F2 adsorbed on bare Mo(110), coverage 0.89 per nm², reacted: split into 2 × F (on Mo), 1 F-F bond opened / vdW-DF2 / shortest F(adsorbate)-Mo(surface) bond length 2.18 Å